Calculations on the band of the umbrella of CH3 bonded to N (6 modes per cell) at the reacting site after the step O-SiMe3* + Sn(NMe2)4 → O-Sn(NMe2)3* + SiMe3(NMe2) (earlier: SiMe3(NMe2) binds at O-H and loses NMe2 as HNMe2) on α-cristobalite SiO2(101) with 4.9 single silanols per nm² (1.6 nm² cell) with GGA-PBEsol (remark: not checked against measurements; the product may have lower forms; rough, from few k-points) yield an infrared band strength per cell, summed over the two in-plane axes of 14 km/mol.
Calculations on the band of the bend of SiH bonded to two Cl and Si (2 modes per cell) at the reacting site after the step SiHCl3(g) → SiHCl2* + Cl* (at two neighbouring top atoms (bare Si and bare Si)) on otherwise hydrogen-terminated Si(111) surface (cell area 1.2 nm²) with r2SCAN+rVV10 (remark: not checked against measurements; the product may have lower forms) yield an integrated IR absorption intensity per cell, polarised along the surface normal of 58 km/mol.
With rev-vdW-DF2, we obtain for the band of the bend of NH bonded to two Si (the lower in wavenumber of 2 such; 3 modes per cell) at the reacting site before the step N-H* + HfBr4 → N-HfBr3* + HBr on β-Si3N4(0001) with 6.0 NH2 and 6.0 NH per nm² (1.5 nm² cell) (remark: not checked against measurements) an integrated IR absorption intensity per cell, polarised along the surface normal of 1.1 km/mol.
With GGA-PBEsol, we obtain for the band of the C-C stretch of CH3 bonded to C (mixed with the skeletal bend at SiH2 bonded to N and O; bend of OH bonded to Ga and In; the 3rd highest in wavenumber of 3 such; one mode per cell) at the reacting site before the step O-H* + O-SiH2(NHtBu)* → (O)2SiH2* + tBuNH2 (earlier: SiH2(NHtBu)2 binds at O-H and loses NHtBu as tBuNH2) on amorphous InGaZnO<sub>4</sub> surface with 6.9 OH groups per nm² (cell area 1.2 nm²) (remark: not checked against measurements; one small patch, and a learned potential made the glass; rough, from few k-points) an infrared band strength per cell, summed over the two in-plane axes of 18 km/mol.